Simulation summary

[HSE06-D3(BJ)//r2SCAN+rVV10 with a ωB97M-V cluster correction] β-Si₃N₄(0001) slab with 6.0 NH₂ and 6.0 NH surface sites per nm², reaction N-GaEt2* + N2H4 → N-GaEt(NHNH2)* + C2H6 (co-reactant's ligand exchange; following N-H* + GaEt3 → N-GaEt2* + C2H6; the grafted Ga is bonded to one N and one NH2 of the surface), 1.50 nm² supercell (remark: not checked against measurements): adsorption energy before reaction (negative if bound) = -0.54 eV, reaction energy (from the separated reactants to the separated products) = -0.56 eV, reaction energy (from the separated reactants to the adsorbed products, before desorption) = -0.84 eV, desorption energy of the gaseous product = 0.28 eV
[HSE06-D3(BJ)//r2SCAN+rVV10] hydroxylated bixbyite In2O3(111), with 3.4 bridging OH per nm², reaction O-H* + SiH2(NEt2)2 → O-SiH2(NEt2)* + HNEt2 (first ligand exchange), 1.78 nm² cell (remark: not checked against measurements; a more strongly bound state lies off this path): adsorption energy before reaction (negative if bound) = -1.44 eV
[r2SCAN+rVV10] bare m-HfO₂(001) surface, etch step *HfBr2 + HBr(g) → *HfBr2-Br + H (on 1 O), where Br is shared with Hf (HBr splitting its H-Br bond; once the site has reacted with 2 HBr), 1.06 nm² surface cell (remark: not checked against measurements; the surface is metastable, as it has a lower form): adsorption energy before reaction (negative if bound) = -0.33 eV
[r2SCAN+rVV10] Si0.5Ge0.5(100)-(2×1), with one Cl on each dimer atom, etch step H(g) → H (on its neighbour Si), with the surface's Si-Si parted (the first reaction of H• near the Si-Si back bond of (*Ge)(*GeCl)(*Si)SiCl), 1.22 nm² cell (remark: not checked against measurements; one random arrangement of the alloy): adsorption energy before reaction (negative if bound) = -0.07 eV, reaction energy (from the separated reactants to the product) = -1.02 eV
[rev-vdW-DF2//r2SCAN+rVV10] GaN(0001) with three F for every four top Ga atoms, ligand transfer F* + SiCl2(CH3)2 → Cl* + SiFCl(CH3)2, which hands Cl to a top Ga atom (originally bonded to 3 N and 3 F), 1.40 nm² surface cell (remark: not checked against measurements; other bonds change too; the polar slab has an unscreened field): adsorption energy before reaction (negative if bound) = -1.12 eV, reaction energy (from the separated reactants to the separated products) = -0.75 eV, reaction energy (from the separated reactants to the adsorbed products, before desorption) = -1.83 eV, desorption energy of the gaseous product = 1.08 eV
[RPBE//r2SCAN+rVV10] Si(100)-(2×1), with one F on each dimer atom, etch step (*Si)2(*SiF)CF + HF(g) → (*Si)2CHF + *SiF2 (HF breaking the C-Si dimer bond; C in place of the reacting Si atom), 1.18 nm² cell (remark: not checked against measurements): adsorption energy before reaction (negative if bound) = 0.01 eV
[r2SCAN+rVV10] hydrogen-covered InN(0001), reaction Ga(CH3)3(g) + H* → Ga(CH3)2* + CH4(g) (exchange with a surface group; the molecule's C atom bonds to the surface group's H atom, and the rest of the molecule stays on the surface) at a surface In atom, H coverage of 3/4 monolayer, surface supercell of 1.30 nm² (remark: not checked against measurements): adsorption energy before reaction (negative if bound) = -1.06 eV, reaction energy (from the separated reactants to the separated products) = -1.62 eV, reaction energy (from the separated reactants to the adsorbed products, before desorption) = -1.74 eV, desorption energy of the gaseous product = 0.12 eV
[RPBE//r2SCAN+rVV10] amorphous Al2O3 with 7.2 F per nm², ligand transfer F* + GeCl4 → Cl* + GeFCl3, which hands Cl to a top Al atom (originally bonded to 2 O and 2 F), 1.11 nm² cell (remark: not checked against measurements; one patch of a glass that a learned potential made; the surface is metastable, as it has a lower form): adsorption energy before reaction (negative if bound) = 0.21 eV, reaction energy (from the separated reactants to the separated products) = 0.38 eV, reaction energy (from the separated reactants to the adsorbed products, before desorption) = 0.67 eV, desorption energy of the gaseous product = -0.29 eV
[HSE06-D3(BJ)//r2SCAN+rVV10 with a CCSD(T) cluster correction] α-cristobalite SiO₂(101) with a surface chlorine density of 4.9 nm⁻², etch step (*O)2SiCl2 + HCl(g) → (*O)SiCl3 + *OH (HCl breaking the Si-O back bond; once the site has reacted with 1 HCl), 1.63 nm² surface cell (remark: not checked against measurements): adsorption energy before reaction (negative if bound) = -0.13 eV, reaction energy (from the separated reactants to the product) = 1.05 eV
[rev-vdW-DF2//r2SCAN+rVV10] clean La₂O₃(0001) (hexagonal polymorph), etch step COF2(g) → COF (on 1 La and 1 O) + F (on 3 La), with the surface's La-O formed (COF2 breaking its C-F bond), 1.20 nm² surface cell (remark: not checked against measurements; the adsorbed state is a chemically bound adduct; the path starts from an adduct): adsorption energy before reaction (negative if bound) = -1.75 eV
[ωB97M-V//r2SCAN+rVV10 with a CCSD(T) cluster correction] Cl-terminated Ge(001)-(2×1), reaction Si2H6(g) + Cl* → SiH3* + SiH3Cl(g) (exchange with a surface group; the two bonds swap partners) at a surface Sn atom next to Ge, 2.56 nm² surface cell (remark: not checked against measurements): adsorption energy before reaction (negative if bound) = -0.42 eV, reaction energy (from the separated reactants to the separated products) = -0.82 eV, reaction energy (from the separated reactants to the adsorbed products, before desorption) = -1.03 eV, desorption energy of the gaseous product = 0.21 eV
[HSE06-D3(BJ)//r2SCAN+rVV10] InAs (111)B (clean, 2x2 reconstruction), reaction Al(CH3)3(g) → Al(CH3)2* + CH3* (dissociative adsorption) at two atoms of one trimer (bare As and bare As), 1.92 nm² surface cell (remark: not checked against measurements): adsorption energy before reaction (negative if bound) = -0.90 eV, reaction energy (from the separated reactants to the product, at the best site found) = -1.27 eV
[RPBE//r2SCAN+rVV10] clean (110) surface of tungsten, etch step CH3F(g) → CH3 (on 3 W) + F (on 1 W) (CH3F breaking its C-F bond), 1.13 nm² surface cell (remark: not checked against measurements; its electronic state is in doubt): adsorption energy before reaction (negative if bound) = 0.13 eV
[r2SCAN+rVV10] clean AlN(000-1)-(2×2) surface with Al adatoms, reaction B(C2H5)3(g) → B(C2H5)2* + C2H5* (dissociative adsorption; B(C2H5)2 goes to the N rest atom and C2H5 to the Al adatom) at an adatom and the nearest rest atom (bare Al and bare N), 1.00 nm² surface cell (remark: not checked against measurements): adsorption energy before reaction (negative if bound) = -1.66 eV, reaction energy (from the separated reactants to the product) = -3.13 eV
[rev-vdW-DF2//r2SCAN+rVV10] H-Ge(111) surface with each top Ge atom singly terminated, etch step (*Ge)SiF3 + H2O(g) → *GeH + SiF3(OH)(g) (H2O breaking the last Si-Ge back bond), 1.25 nm² surface cell (remark: not checked against measurements): adsorption energy before reaction (negative if bound) = -0.17 eV, reaction energy (from the separated reactants to the separated products) = -0.60 eV, reaction energy (from the separated reactants to the adsorbed products, before desorption) = -0.83 eV, desorption energy of the gaseous product = 0.23 eV
[HSE06-D3(BJ)//r2SCAN+rVV10] clean (110)-oriented AlAs surface, reaction PH2C(CH3)3(g) → PHC(CH3)3* + H* (dissociative adsorption; PHC(CH3)3 goes to the Al atom and H to the As atom) at two bonded surface atoms (bare Al and bare As), 1.36 nm² supercell (remark: not checked against measurements): adsorption energy before reaction (negative if bound) = -1.60 eV, reaction energy (from the separated reactants to the product) = -0.73 eV
[HSE06-D3(BJ)//r2SCAN+rVV10] amorphous GaF₃, ligand transfer F* + Hacac → acac* + HF, which hands acac to a top Ga atom (originally bonded to 5 F), 1.39 nm² surface cell (remark: not checked against measurements; one site of one small amorphous model): adsorption energy before reaction (negative if bound) = -1.44 eV, reaction energy (from the separated reactants to the separated products, in the surface's lowest form found) = -0.95 eV
[HSE06-D3(BJ)//r2SCAN+rVV10] otherwise clean (110)-oriented GaSb surface, reaction PH3(g) + Cl* → PH2* + HCl(g) (exchange with a surface group; the molecule's H atom bonds to the surface group's Cl atom, and the rest of the molecule stays on the surface) at a surface Ga atom, neighbouring Sb site occupied by H, cell area 1.58 nm² (remark: not checked against measurements): adsorption energy before reaction (negative if bound) = -1.15 eV, reaction energy (from the separated reactants to the separated products) = 0.64 eV, reaction energy (from the separated reactants to the adsorbed products, before desorption) = 0.03 eV, desorption energy of the gaseous product = 0.60 eV
[r2SCAN+rVV10] hydroxylated β-Ga₂O₃(010) with 5.8 terminal and 5.8 bridging OH/nm², reaction O-H* + Ti(OiPr)4 → O-Ti(OiPr)3* + iPrOH (first ligand exchange), 1.37 nm² surface cell (remark: not checked against measurements): adsorption energy before reaction (negative if bound) = -1.95 eV, reaction energy (from the separated reactants to the separated products) = -0.50 eV, reaction energy (from the separated reactants to the separated products, at the best site found) = -1.95 eV, reaction energy (from the separated reactants to the adsorbed products, before desorption) = -1.95 eV, desorption energy of the gaseous product = 1.46 eV
[rev-vdW-DF2//r2SCAN+rVV10] LiF(100) slab, ligand transfer F* + SiF2Cl2 → Cl* + SiF3Cl, which hands Cl to a top Li atom (originally bonded to 5 F), 1.18 nm² surface cell (remark: not checked against measurements): adsorption energy before reaction (negative if bound) = -0.28 eV, reaction energy (from the separated reactants to the separated products) = -0.14 eV, reaction energy (from the separated reactants to the adsorbed products, before desorption) = -0.33 eV, desorption energy of the gaseous product = 0.19 eV
[HSE06-D3(BJ)//r2SCAN+rVV10] clean InP(001)-(2×4) mixed-dimer reconstruction, reaction GeH4(g) → GeH3* + H* (dissociative adsorption; GeH3 goes to the In atom and H to the P atom) at the two atoms of one dimer (bare In and bare P), 2.77 nm² supercell (remark: not checked against measurements): adsorption energy before reaction (negative if bound) = -0.42 eV, reaction energy (from the separated reactants to the product) = -0.97 eV